Relaxed structures from a DFT study of Cd on Al's site at the Al core of the 30° Shockley partial in AlSb (F-43m)

They can include metastable forms and reference structures, such as a clean host or a free molecule. Learned potentials proposed many of the starting structures, and made any amorphous part.

The defect in the perfect supercell (Al287CdSb288, charge +1), relaxed in r2SCAN:
576
Lattice="22.7057 -21.4071 0 22.7057 21.4071 0 0 0 17.4789" pbc="T T T"
Sb 22.706 -18.733 0
Al 25.228 -17.843 0.001
Sb 17.66 -15.162 0
Sb 25.224 -15.167 0.001
Al 20.183 -14.273 0.001
Al 27.746 -14.277 0.002
Sb 12.614 -11.597 -0.001
Sb 20.181 -11.595 0.001
Sb 27.742 -11.602 0.003
Al 15.137 -10.706 0
Al 22.704 -10.706 0.002
Al 30.264 -10.709 0.001
Sb 15.137 -8.028 -0.001
Sb 22.701 -8.03 0.001
Sb 30.242 -8.033 0.016
Al 10.092 -7.138 0
Al 17.659 -7.137 0.001
Al 25.224 -7.139 0.002
Sb 10.093 -4.46 -0.001
Sb 17.661 -4.459 0
Sb 25.229 -4.463 0.001
Al 5.046 -3.57 0
Al 12.614 -3.569 0
Al 20.184 -3.57 0
Al 27.753 -3.574 0
Sb 5.047 -0.894 -0.001
Sb 12.615 -0.891 0
Sb 20.184 -0.893 0
Sb 27.753 -0.897 0
Sb 35.316 -0.874 0.009
Sb 42.893 -0.892 -0.001
Al 0.002 -0.003 0
Al 7.569 -0.003 0.001
Al 15.137 0.001 0
Al 22.707 -0.002 0
Al 30.276 -0.007 -0.001
Al 37.845 -0.002 -0.001
Sb 7.568 2.674 0.001
Sb 15.137 2.68 0
Sb 22.707 2.675 0
Sb 30.274 2.671 -0.001
Sb 37.845 2.679 0
Al 10.09 3.567 0.002
Al 17.661 3.569 0
Al 25.229 3.566 0
Al 32.795 3.564 0
Al 40.368 3.568 0.001
Sb 10.09 6.243 0.001
Sb 17.66 6.246 -0.001
Sb 25.229 6.242 -0.001
Sb 32.797 6.243 -0.001
Al 12.611 7.145 0.002
Al 20.182 7.139 0.001
Al 27.751 7.133 0
Al 35.319 7.132 0
Sb 20.182 9.815 -0.001
Sb 27.752 9.809 -0.001
Al 15.146 10.706 0.024
Al 22.705 10.705 0
Al 30.273 10.701 0
Sb 30.277 13.378 -0.001
Al 17.667 14.257 0.024
Sb 25.23 16.946 -0.002
Al 20.179 17.835 -0.001
Sb 15.185 13.357 0.076
Al 21.444 -17.842 2.185
Sb 21.442 -15.165 2.186
Sb 29.012 -15.165 2.186
Al 16.399 -14.273 2.186
Al 23.965 -14.275 2.187
Sb 16.398 -11.595 2.185
Sb 23.962 -11.599 2.187
Sb 31.535 -11.596 2.185
Al 11.352 -10.707 2.185
Al 18.921 -10.705 2.186
Al 26.484 -10.708 2.188
Sb 11.354 -8.029 2.183
Sb 18.919 -8.027 2.185
Sb 26.473 -8.032 2.192
Sb 34.062 -8.025 2.177
Al 36.6 -7.157 2.199
Al 13.875 -7.137 2.184
Al 21.442 -7.138 2.186
Al 28.991 -7.142 2.196
Sb 6.309 -4.461 2.184
Sb 13.877 -4.459 2.184
Sb 21.445 -4.461 2.185
Sb 29.012 -4.464 2.186
Sb 36.583 -4.469 2.178
Al 8.83 -3.57 2.185
Al 16.399 -3.568 2.185
Al 23.968 -3.571 2.186
Al 31.54 -3.579 2.178
Al 39.103 -3.576 2.178
Sb 1.265 -0.892 2.185
Sb 8.831 -0.894 2.185
Sb 16.399 -0.89 2.184
Sb 23.968 -0.894 2.185
Sb 31.536 -0.898 2.184
Sb 39.106 -0.895 2.183
Al 3.786 -0.002 2.185
Al 11.352 -0.002 2.186
Al 18.922 -0.001 2.184
Al 26.491 -0.004 2.184
Al 34.054 0.006 2.192
Al 41.628 -0.004 2.183
Sb 3.785 2.674 2.185
Sb 11.353 2.675 2.186
Sb 18.922 2.676 2.184
Sb 26.49 2.672 2.184
Sb 34.057 2.683 2.187
Sb 41.628 2.674 2.185
Al 6.307 3.566 2.186
Al 13.874 3.568 2.186
Al 21.445 3.567 2.185
Al 29.013 3.563 2.185
Al 36.582 3.566 2.186
Sb 13.875 6.246 2.185
Sb 21.445 6.244 2.184
Sb 29.013 6.24 2.184
Sb 36.582 6.244 2.185
Al 8.828 7.135 2.186
Al 16.403 7.122 2.194
Al 23.967 7.135 2.185
Al 31.534 7.132 2.185
Sb 16.407 9.792 2.198
Sb 23.968 9.811 2.183
Sb 31.536 9.81 2.184
Al 11.353 10.706 2.183
Al 18.923 10.703 2.188
Al 26.49 10.702 2.185
Sb 18.952 13.38 2.198
Sb 26.494 13.378 2.183
Al 21.465 14.271 2.193
Al 29.015 14.269 2.184
Sb 21.449 16.948 2.183
Al 23.97 17.839 2.184
Sb 22.706 -18.733 4.369
Al 25.229 -17.841 4.37
Sb 17.659 -15.165 4.37
Sb 25.227 -15.166 4.37
Al 20.182 -14.273 4.371
Al 27.75 -14.274 4.371
Sb 12.614 -11.596 4.369
Sb 20.18 -11.597 4.371
Sb 27.749 -11.598 4.371
Al 15.136 -10.705 4.37
Al 22.703 -10.706 4.372
Al 30.273 -10.706 4.37
Sb 15.136 -8.028 4.369
Sb 22.698 -8.03 4.373
Sb 30.272 -8.03 4.37
Al 10.093 -7.138 4.369
Al 17.657 -7.136 4.37
Al 25.219 -7.138 4.376
Al 32.799 -7.144 4.363
Sb 10.093 -4.461 4.369
Sb 17.66 -4.459 4.369
Sb 25.228 -4.462 4.371
Sb 32.799 -4.465 4.367
Sb 40.367 -4.462 4.366
Al 5.048 -3.569 4.37
Al 12.614 -3.57 4.37
Al 20.183 -3.57 4.37
Al 27.752 -3.572 4.37
Al 35.324 -3.576 4.362
Sb 5.048 -0.893 4.37
Sb 12.615 -0.892 4.37
Sb 20.184 -0.893 4.369
Sb 27.751 -0.895 4.37
Sb 35.321 -0.895 4.368
Sb 42.89 -0.894 4.368
Al 0.001 -0.002 4.369
Al 7.569 -0.002 4.37
Al 15.137 -0.001 4.37
Al 22.707 -0.002 4.37
Al 30.274 -0.007 4.369
Al 37.844 -0.005 4.367
Sb 7.569 2.675 4.37
Sb 15.137 2.676 4.37
Sb 22.707 2.674 4.369
Sb 30.274 2.671 4.369
Sb 37.844 2.673 4.369
Al 10.091 3.568 4.371
Al 17.663 3.56 4.373
Al 25.229 3.565 4.369
Al 32.794 3.567 4.373
Al 40.366 3.565 4.369
Sb 10.091 6.244 4.37
Sb 17.666 6.234 4.376
Sb 25.23 6.241 4.369
Sb 32.796 6.244 4.37
Al 12.614 7.137 4.371
Al 20.186 7.134 4.372
Al 27.752 7.132 4.369
Al 35.319 7.133 4.37
Sb 12.615 9.814 4.369
Sb 20.188 9.81 4.371
Sb 27.753 9.809 4.368
Al 15.14 10.7 4.373
Al 22.71 10.702 4.371
Al 30.274 10.701 4.369
Sb 15.142 13.377 4.389
Sb 22.723 13.378 4.375
Sb 30.278 13.378 4.367
Al 17.665 14.267 4.369
Al 25.241 14.271 4.372
Sb 25.232 16.947 4.369
Al 20.184 17.836 4.367
Al 21.445 -17.841 6.554
Sb 21.444 -15.165 6.554
Sb 29.013 -15.164 6.555
Al 16.398 -14.273 6.554
Al 23.966 -14.273 6.555
Sb 16.397 -11.596 6.554
Sb 23.965 -11.597 6.555
Sb 31.536 -11.595 6.556
Al 11.352 -10.706 6.554
Al 18.919 -10.705 6.555
Al 26.488 -10.706 6.556
Sb 11.354 -8.029 6.554
Sb 18.916 -8.028 6.555
Sb 26.488 -8.03 6.555
Sb 34.056 -8.027 6.555
Al 13.875 -7.137 6.555
Al 21.437 -7.136 6.556
Al 29.012 -7.141 6.556
Al 36.581 -7.139 6.554
Sb 6.311 -4.461 6.553
Sb 13.876 -4.46 6.554
Sb 21.444 -4.46 6.555
Sb 29.014 -4.464 6.554
Sb 36.581 -4.46 6.552
Al 8.832 -3.569 6.554
Al 16.398 -3.569 6.555
Al 23.967 -3.569 6.555
Al 31.538 -3.576 6.554
Al 39.105 -3.574 6.553
Sb 1.263 -0.893 6.553
Sb 8.832 -0.893 6.554
Sb 16.399 -0.891 6.555
Sb 23.967 -0.893 6.555
Sb 31.537 -0.897 6.553
Sb 39.105 -0.895 6.553
Al 3.785 -0.001 6.554
Al 11.353 -0.001 6.555
Al 18.924 -0.006 6.556
Al 26.489 -0.003 6.555
Al 34.059 -0.006 6.553
Al 41.628 -0.003 6.553
Sb 3.785 2.675 6.554
Sb 11.353 2.676 6.555
Sb 18.926 2.67 6.556
Sb 26.49 2.674 6.554
Sb 34.059 2.673 6.553
Sb 41.628 2.674 6.553
Al 6.307 3.567 6.555
Al 13.875 3.568 6.555
Al 21.447 3.565 6.556
Al 29.012 3.563 6.554
Al 36.581 3.564 6.553
Sb 13.876 6.245 6.556
Sb 21.448 6.241 6.555
Sb 29.013 6.24 6.554
Sb 36.581 6.242 6.554
Al 8.829 7.136 6.556
Al 16.4 7.132 6.556
Al 23.97 7.133 6.555
Al 31.533 7.135 6.554
Sb 16.402 9.807 6.556
Sb 23.973 9.808 6.554
Sb 31.536 9.812 6.554
Al 11.354 10.703 6.556
Al 18.924 10.703 6.555
Al 26.494 10.701 6.555
Sb 18.931 13.38 6.553
Sb 26.503 13.377 6.553
Al 21.452 14.27 6.553
Al 29.021 14.27 6.554
Sb 21.448 16.947 6.553
Al 23.97 17.838 6.554
Sb 22.706 -18.732 8.738
Al 25.229 -17.841 8.739
Sb 17.659 -15.164 8.738
Sb 25.228 -15.165 8.739
Al 20.182 -14.273 8.739
Al 27.75 -14.273 8.74
Sb 12.614 -11.596 8.739
Sb 20.18 -11.596 8.739
Sb 27.75 -11.597 8.74
Al 15.136 -10.704 8.739
Al 22.703 -10.706 8.739
Al 30.273 -10.706 8.742
Sb 15.136 -8.027 8.74
Sb 22.698 -8.029 8.737
Sb 30.272 -8.029 8.741
Al 10.093 -7.138 8.74
Al 17.658 -7.136 8.741
Al 25.22 -7.138 8.736
Al 32.799 -7.143 8.746
Sb 10.093 -4.461 8.739
Sb 17.66 -4.458 8.74
Sb 25.228 -4.462 8.739
Sb 32.799 -4.464 8.74
Sb 40.368 -4.461 8.738
Al 5.048 -3.568 8.738
Al 12.615 -3.569 8.74
Al 20.184 -3.57 8.741
Al 27.752 -3.572 8.74
Al 35.323 -3.574 8.742
Sb 5.048 -0.893 8.738
Sb 12.615 -0.892 8.739
Sb 20.184 -0.893 8.741
Sb 27.751 -0.895 8.738
Sb 35.32 -0.893 8.737
Sb 42.89 -0.893 8.738
Al 0.001 -0.002 8.738
Al 7.57 -0.001 8.739
Al 15.137 0 8.74
Al 22.707 -0.002 8.741
Al 30.274 -0.007 8.739
Al 37.843 -0.005 8.738
Sb 7.57 2.675 8.739
Sb 15.137 2.677 8.74
Sb 22.707 2.674 8.741
Sb 30.274 2.672 8.738
Sb 37.844 2.674 8.738
Al 10.091 3.568 8.74
Al 17.662 3.561 8.739
Al 25.23 3.565 8.741
Al 32.794 3.568 8.734
Al 40.366 3.566 8.738
Sb 10.091 6.245 8.741
Sb 17.666 6.236 8.736
Sb 25.23 6.241 8.741
Sb 32.796 6.245 8.737
Al 12.614 7.138 8.741
Al 20.186 7.134 8.74
Al 27.752 7.132 8.74
Al 35.319 7.134 8.738
Sb 12.614 9.815 8.742
Sb 20.188 9.81 8.738
Sb 27.754 9.809 8.74
Al 15.139 10.702 8.74
Al 22.71 10.702 8.738
Al 30.275 10.701 8.74
Sb 15.142 13.379 8.718
Sb 22.724 13.378 8.731
Sb 30.279 13.378 8.74
Al 17.665 14.268 8.737
Al 25.241 14.271 8.735
Sb 25.233 16.947 8.738
Al 20.185 17.837 8.739
Al 21.445 -17.841 10.923
Sb 21.443 -15.165 10.923
Sb 29.012 -15.164 10.925
Al 16.399 -14.272 10.923
Al 23.965 -14.274 10.924
Sb 16.398 -11.594 10.924
Sb 23.963 -11.598 10.924
Sb 31.535 -11.594 10.927
Al 11.352 -10.706 10.924
Al 18.921 -10.704 10.924
Al 26.485 -10.707 10.924
Sb 11.354 -8.028 10.925
Sb 18.919 -8.027 10.924
Sb 26.474 -8.031 10.919
Sb 34.062 -8.023 10.932
Al 36.599 -7.152 10.908
Al 13.876 -7.137 10.925
Al 21.442 -7.137 10.925
Al 28.993 -7.141 10.916
Sb 6.309 -4.461 10.923
Sb 13.877 -4.459 10.924
Sb 21.445 -4.461 10.925
Sb 29.013 -4.463 10.923
Sb 36.582 -4.465 10.926
Al 8.831 -3.57 10.924
Al 16.399 -3.568 10.925
Al 23.969 -3.57 10.925
Al 31.54 -3.578 10.93
Al 39.104 -3.575 10.927
Sb 1.266 -0.891 10.922
Sb 8.831 -0.893 10.924
Sb 16.399 -0.89 10.925
Sb 23.969 -0.894 10.925
Sb 31.536 -0.897 10.923
Sb 39.106 -0.894 10.922
Al 3.787 -0.001 10.923
Al 11.353 -0.001 10.924
Al 18.923 -0.001 10.926
Al 26.492 -0.004 10.926
Al 34.053 0.009 10.913
Al 41.629 -0.003 10.924
Sb 3.786 2.675 10.923
Sb 11.353 2.676 10.924
Sb 18.923 2.676 10.926
Sb 26.491 2.673 10.925
Sb 34.057 2.686 10.919
Sb 41.628 2.675 10.922
Al 6.308 3.567 10.924
Al 13.874 3.569 10.925
Al 21.446 3.568 10.926
Al 29.013 3.563 10.924
Al 36.582 3.567 10.921
Sb 13.875 6.247 10.927
Sb 21.446 6.244 10.926
Sb 29.013 6.24 10.925
Sb 36.582 6.246 10.923
Al 8.828 7.136 10.926
Al 16.402 7.125 10.92
Al 23.968 7.135 10.925
Al 31.535 7.132 10.924
Sb 16.406 9.797 10.916
Sb 23.969 9.811 10.925
Sb 31.536 9.81 10.924
Al 11.353 10.707 10.93
Al 18.923 10.704 10.922
Al 26.491 10.702 10.924
Sb 18.954 13.381 10.907
Sb 26.494 13.378 10.924
Al 21.466 14.272 10.913
Al 29.015 14.27 10.925
Sb 21.45 16.949 10.922
Al 23.971 17.84 10.923
Sb 15.188 13.361 13.027
Sb 22.707 -18.732 13.108
Al 25.229 -17.842 13.108
Sb 17.66 -15.161 13.108
Sb 25.225 -15.166 13.108
Al 20.184 -14.272 13.108
Al 27.747 -14.276 13.109
Sb 12.615 -11.596 13.109
Sb 20.181 -11.595 13.109
Sb 27.744 -11.601 13.108
Al 15.137 -10.706 13.109
Al 22.705 -10.705 13.11
Al 30.266 -10.708 13.111
Sb 15.137 -8.027 13.109
Sb 22.701 -8.029 13.109
Sb 30.244 -8.031 13.095
Al 32.769 -7.158 13.118
Al 10.092 -7.138 13.109
Al 17.659 -7.136 13.11
Al 25.224 -7.139 13.11
Sb 10.093 -4.46 13.109
Sb 17.661 -4.459 13.109
Sb 25.229 -4.462 13.109
Sb 32.804 -4.47 13.11
Sb 40.367 -4.462 13.11
Al 5.047 -3.57 13.108
Al 12.614 -3.569 13.109
Al 20.184 -3.569 13.11
Al 27.754 -3.574 13.11
Al 35.322 -3.551 13.108
Sb 5.047 -0.894 13.108
Sb 12.615 -0.89 13.109
Sb 20.185 -0.892 13.11
Sb 27.753 -0.897 13.109
Sb 35.315 -0.869 13.095
Sb 42.894 -0.891 13.107
Al 0.004 -0.002 13.107
Al 7.569 -0.002 13.109
Al 15.137 0.001 13.11
Al 22.708 -0.002 13.11
Al 30.276 -0.007 13.109
Al 37.845 0 13.107
Sb 7.569 2.674 13.109
Sb 15.137 2.68 13.11
Sb 22.707 2.675 13.11
Sb 30.275 2.672 13.109
Sb 37.845 2.681 13.106
Al 10.091 3.567 13.109
Al 17.661 3.569 13.111
Al 25.23 3.566 13.11
Al 32.795 3.565 13.108
Al 40.369 3.569 13.107
Sb 10.09 6.244 13.111
Sb 17.66 6.247 13.112
Sb 25.229 6.242 13.11
Sb 32.797 6.243 13.109
Al 12.611 7.146 13.111
Al 20.183 7.139 13.11
Al 27.751 7.133 13.109
Al 35.319 7.132 13.109
Sb 12.614 9.824 13.117
Sb 20.183 9.815 13.11
Sb 27.752 9.81 13.109
Al 15.144 10.709 13.094
Al 22.705 10.705 13.109
Al 30.274 10.701 13.109
Sb 22.71 13.381 13.109
Sb 30.277 13.378 13.109
Al 17.671 14.259 13.082
Al 25.231 14.27 13.109
Sb 25.231 16.946 13.108
Al 20.181 17.836 13.107
Al 21.452 -17.834 15.294
Sb 21.446 -15.159 15.294
Sb 29 -15.177 15.295
Al 16.399 -14.274 15.294
Al 23.968 -14.272 15.295
Sb 16.398 -11.595 15.294
Sb 23.964 -11.596 15.295
Sb 31.512 -11.622 15.296
Al 11.352 -10.706 15.294
Al 18.921 -10.705 15.294
Al 26.487 -10.707 15.295
Al 34.022 -10.707 15.297
Sb 33.966 -8.058 15.295
Sb 11.354 -8.028 15.293
Sb 18.919 -8.028 15.294
Sb 26.483 -8.03 15.295
Al 13.876 -7.137 15.294
Al 21.442 -7.138 15.295
Al 29.007 -7.144 15.295
Cd 36.576 -7.133 15.293
Sb 6.309 -4.461 15.293
Sb 13.877 -4.459 15.294
Sb 21.445 -4.461 15.294
Sb 29.015 -4.465 15.294
Sb 36.592 -4.343 15.288
Al 8.831 -3.569 15.294
Al 16.399 -3.568 15.294
Al 23.969 -3.571 15.295
Al 31.542 -3.58 15.294
Al 39.109 -3.541 15.292
Sb 1.262 -0.895 15.293
Sb 8.831 -0.892 15.294
Sb 16.399 -0.89 15.294
Sb 23.969 -0.894 15.294
Sb 31.537 -0.899 15.293
Sb 39.125 -0.862 15.292
Al 3.783 -0.006 15.294
Al 11.353 0 15.294
Al 18.923 -0.001 15.295
Al 26.492 -0.004 15.294
Al 34.059 -0.005 15.293
Al 41.644 0.015 15.292
Sb 3.78 2.669 15.294
Sb 11.353 2.679 15.294
Sb 18.923 2.676 15.294
Sb 26.491 2.673 15.294
Sb 34.058 2.677 15.293
Sb 41.635 2.691 15.293
Al 6.301 3.557 15.295
Al 13.874 3.573 15.295
Al 21.446 3.569 15.295
Al 29.013 3.563 15.294
Al 36.582 3.563 15.293
Sb 21.445 6.245 15.294
Sb 29.013 6.241 15.294
Sb 36.582 6.243 15.293
Sb 13.875 6.252 15.295
Al 8.814 7.117 15.296
Al 16.397 7.147 15.296
Al 23.967 7.136 15.294
Al 31.534 7.133 15.294
Sb 16.392 9.825 15.296
Sb 23.967 9.812 15.293
Sb 31.536 9.81 15.294
Al 18.916 10.711 15.294
Al 26.49 10.702 15.294
Sb 18.915 13.387 15.293
Sb 26.494 13.378 15.293
Al 21.438 14.268 15.293
Al 29.015 14.27 15.294
Sb 21.444 16.946 15.292
Al 23.966 17.836 15.293
Al 32.767 -7.16 17.472
Sb 32.804 -4.473 17.476
Sb 40.366 -4.464 17.473
Al 35.323 -3.557 17.475
Sb 12.615 9.822 17.474
Sb 22.709 13.381 17.476
Al 25.231 14.27 17.477
